DFT results

## Sr2CaO3 (space group P-3m1, No. 164), -1% (0001) biaxial strain
rigid-ion Morse (force field) results
V/N: 15.6 Å^3/atom

## MgZnSSe (space group R3m, No. 160)
DSH results
calculated E_gap: 3.70 eV